Simulation summary

In₃Ag₂ in #164, (0001) surface plane, 11.7 Å thick film | AM05 | work function: 3.96 eV